DFT-LDA gives KLaHf2O6 (P4/mmm) an average electron effective mass of 0.54 m_0.
DFT-LDA gives HfS3 (P21/m) (+1.5% biaxial strain in the (001) plane) an average electron effective mass of 0.60 m_0.
DFT (PBEsol) predicts that RbLiF2 (C2/c) (+1.6% [100] uniaxial strain) has an average electron effective mass of 0.54 m_0.
DFT (PBE) gives Y6GaAlN8 (P3m1) (in the unit cell of In6GaAlN8) an average electron effective mass of 0.44 m_0.